DFT results

formula	space group	system	functional	remark	result
Cl-modified (100) Si (2×1 reconstruction, starting termination of one H per dimer atom, 5.1 Cl-for-H substitutions per nm²)	-	recoil ejection of SiCl from the surface, center-of-mass impulse on SiCl along the outward normal, with its Si atom 1.93 Å below the highest atom and 3 Si-Si bonds to the substrate, cell area 1.18 nm², T = 0 K	r2SCAN molecular dynamics	this method missed its lab check on differences between elements' cohesive energies; the threshold for a recoil of one of its atoms alone could be quite different	critical recoil energy 9.30 eV; recoil threshold in units of the frozen-atom removal energy 1.49
Ti5Si3	P63/mcm	randomly placed Si atoms on Ti sites, 6.2 per 100 lattice sites, or 10% of the Ti sites, atoms at rest, averaged over directions	PBEsol + Kubo-Greenwood	not checked against measurements; may be somewhat high, as the method gives the perfect crystal a resistivity too; the host has few or slow carriers, so it may be off severalfold	residual resistivity ρ$_{0}$ 178 μΩ cm; residual electrical resistivity normalized by defect concentration 28 μΩ cm per % of sites
Σ3 (111)[1-10] symmetric tilt grain boundary in bcc W	-	tension ⊥ GB, T = 0 K, fixed lateral cell, 30-site bicrystal, min. width 4.5 Å, GB–GB distance 14 Å, E$_{cut}$ 520 eV, ε vs. clean bicrystal length, tension > 0	PBEsol	-	tensile stress at 18% strain 43.3 GPa; tensile stress at 21% strain 45.9 GPa; tensile stress at 22.5% strain 46.8 GPa; tensile stress at 23.25% strain 47.1 GPa
gaseous Ti(MeCp)Et3	-	-	PBE0-D3(BJ)	-	dipole moment μ 0.91 D; HOMO energy level -6.67 eV; calculated ΔE$_{HOMO}$-LUMO 5.57 eV; ZPE 796.1 kJ mol⁻¹; S⦵(298 K) 564 J/(mol K); harmonic frequency of the strongest IR band 3021 1/cm
self-trapped holes (a peroxide at charge +2) in amorphous In-Ga-Zn oxide (In:Ga:Zn = 1:1:2)	-	on atoms within a few Å of an O site at the top of the valence band, originally bonded to Zn at 1.93 Å, Zn at 1.97 Å, Zn at 1.98 Å, Zn at 2.04 Å, Fermi level at the conduction band minimum, against the perfect film	HSE06 (relaxed in HSE06)	a learned potential made the glass; not checked against measurements, and a related check on crystals missed; one site in one model	E$_{form}$, charge state +2 3.50 eV; E$_{form}$, charge state +1 2.13 eV
β-Si$_{3}$N$_{4}$(0001) substrate with reactive-site densities of 6.0 NH$_{2}$/nm² and 6.0 NH/nm²	-	reaction N-Hf(NH2)(NEtMe)2* + NH3 → N-Hf(NH2)2(NEtMe)* + HNEtMe (co-reactant's ligand exchange; following N-H* + Hf(NEtMe)4 → N-Hf(NEtMe)3* + HNEtMe and then N-Hf(NEtMe)3* + NH3 → N-Hf(NH2)(NEtMe)2* + HNEtMe; the grafted Hf is bonded to one NH and one NH2 of the surface), 1.50 nm² supercell	r2SCAN+rVV10	-	R(H-N) in the transition-state geometry, new bond 1.29 Å; R(Hf-N) in the transition-state geometry, new bond 2.35 Å; R(N-H) in the transition-state geometry, bond broken 1.32 Å; R(Hf-N) in the transition-state geometry, bond broken 2.24 Å; ν$_{i}$(TS), lower bound 1172 1/cm
near-interfacial V_O defect containing 2 added H atoms, a-HfO$_{2}$ on a-InGa$_{3}$Zn$_{2}$O$_{8}$	-	at a depth of 2.0 Å in amorphous HfO$_{2}$ from interface 1	HSE06	one site in one model; includes a wider rearrangement of the stack; a lower structure may be missing; the passivant doesn't stay bonded at the defect; not checked against measurements	binding energy (positive if bound) relative to 2 separate atoms of interstitial H 3.8 Å into the amorphous HfO$_{2}$, Fermi level at the VBM of amorphous InGa$_{3}$Zn$_{2}$O$_{8}$ -0.47 eV; E$_{B}$ (bound if positive) relative to 2 separate interstitial H atoms at 3.8 Å in a-HfO$_{2}$, for E$_{F}$ = E$_{midgap}$(a-InGa$_{3}$Zn$_{2}$O$_{8}$) -0.47 eV; E$_{b}$ (positive = bound) vs. 2 isolated interstitial H atoms 3.8 Å into a-HfO$_{2}$, E$_{F}$ at the CBM of a-InGa$_{3}$Zn$_{2}$O$_{8}$ -0.47 eV
aluminum-containing Σ = 7 (321)[$\bar{1}$11] symmetrical tilt boundary in face-centred cubic Cu	-	solute in place of Cu, solute density per area 1.05 nm⁻²	LAK + Landauer transport	the same calculation in r2SCAN missed its lab check on pure metals' clean boundaries; may not be converged	impurity-induced excess boundary resistance (resistance × area) -0.002 fΩ m²; specific resistance 0.161 fΩ m²; mean probability of electron backscattering at the interface 15.5 %; Landauer conductance per unit area 0.9653 ×10¹⁵ S/m²